When Ac₂TeS₂ (space group P-3m1, No. 164) is calculated with r2SCAN+rVV10, the effective mass of holes in the a–b plane is 1.0 m_e and the c-axis hole mass mh,c is 0.54 m_e.

We ran r2SCAN on Ba₂SrMg₃ (space group P4/mmm, No. 123) and found that its width of the hyperbolic region is 0.00 eV and its mean imaginary part of the interband dielectric function from 800 to 2500 nm is 23.